First-principles data

tungsten diffusion along the Σ9 (221)[1-10] symmetric tilt grain boundary in bcc Mo was studied in RPBE (remark: the same calculation in r2SCAN missed its lab check), where its energy of W in the substitutional position above its ground-state configuration there equals 0.00 eV, its energy of the W–vacancy complex on Mo sites above the most stable W configuration there equals 0.57 eV and its relative stability of the W interstitial/interstitialcy (energy above the lowest-energy W state there) equals 0.66 eV.